First-principles data

Ru<sub>9</sub>Al (P-6m2, no. 187) (lattice parameters set to Ru<sub>9</sub>Co values) was studied in N12, where its density of states N(E) averaged over approximately E<sub>F</sub> ± 0.2 eV equals 0.788 states/eV per atom.

Within v2-sregTM, Ti<sub>2</sub>Fe<sub>2</sub>RhPtAl<sub>2</sub> (P-4m2, no. 115) (remark: doubtful) is found to have a net spin moment of 0.12 μB per atom.

LaInHgS3 (#63) was studied in HSE06 hybrid DFT, where its calculated minimum direct energy gap equals 1.506 eV.

CdMoN2 (P63mc) (-1.5% uniaxial strain along [0001]) was studied in r2SCAN meta-GGA, where its lattice parameter a equals 2.975 Å, its c lattice constant equals 12.41 Å, its density ρ equals 8.254 g cm⁻³, its mean nearest-neighbour (NN) spacing equals 2.101 Å, its min. Mo–1NN distance equals 2.077 Å and its longest Mo bond length in the first coordination shell equals 2.128 Å.

Within v2-sregTM, Zr3C2 (P4/mbm) is found to have a density of states N(E) averaged over approximately E<sub>F</sub> ± 0.2 eV of 0.589 states/eV per atom.

Within HSE06 hybrid DFT, Sc<sub>3</sub>CoRh<sub>2</sub>Pt<sub>6</sub> (C2/m, no. 12) is found to have a net spin moment of 0.28 μB per atom.

FeAu<sub>2</sub>In (Pmmm, no. 47) (+3% strain along [100], no Poisson relaxation) was studied in PBEsol+DMFT, where its maximum dynamically screened moment of a d shell in the paramagnetic state equals 2.515 μ_B and its highest instantaneous on-site magnetic moment of the d electrons equals 2.690 μ_B.

Within r2SCAN meta-GGA, SnGe<sub>11</sub> (C222, no. 21) is found to have a lattice parameter a of 5.753 Å, a b of 17.25 Å, a c lattice constant of 5.753 Å, a density ρ of 5.338 g cm⁻³ and a mean nearest-neighbour (NN) spacing of 2.476 Å.

Ru3Ni5 (Cmmm) was studied in TM, where its density of states N(E) averaged over approximately E<sub>F</sub> ± 0.2 eV equals 1.516 states/eV per atom.

CePt<sub>4</sub>In (F-43m, no. 216) (-1% (001) biaxial strain) was studied in HSE06 hybrid DFT, where its E<sub>strained</sub> − E<sub>unstrained</sub> equals 2.923 meV/atom and its half-trace of the in-plane stress tensor (compression negative) equals -2.603 GPa.

Within rVV10, PbRuO<sub>3</sub> (P2<sub>1</sub>/m, no. 11) (P = 6 GPa) (remark: doubtful: the gap is so narrow that the bands may be inverted) is found to have an orientationally averaged effective hole mass (harmonic average) of 0.423 mₑ.

Within HSE06+D3, Ar (R-3m) (at 2 GPa) is found to have a density ρ of 2.150 g cm⁻³, a mean nearest-neighbour (NN) spacing of 3.520 Å and a minimum nearest-neighbour distance for Ar of 3.520 Å. When Ar (solid, Fm-3m) at ambient pressure is measured, the density is 1636 kg/m³, or 1.636 g/cm³.

Within HSE06+D3(BJ), an ultrathin sheet of Ga4TeSeS2 (uniaxial strain εxx = -0.75%, x ∥ shortest lattice vector) is found to have a calculated band gap of 2.39 eV.

Ca2Al2S5 (P-3m1) (on the lattice of Ca2Al2Se5) was studied in DFT-LDA, where its orientationally averaged effective hole mass (harmonic average) equals 0.757 mₑ.

Within SevenNet-l3i5 (machine-learned potential), Fe<sub>2</sub>Zn<sub>3</sub>Ge (P6<sub>3</sub>/mmc, no. 194) (remark: without LO-TO splitting) is found to have an ω<sub>max</sub>(Γ) of 356 1/cm.

Within r2SCAN meta-GGA, Cu<sub>2</sub>HgSnSTe<sub>3</sub> (Cm, no. 8) (+3% strain along [010], no Poisson relaxation) is found to have a mean nearest-neighbour (NN) spacing of 2.506 Å, a min. Hg–1NN distance of 2.716 Å and a longest Hg bond length in the first coordination shell of 2.855 Å.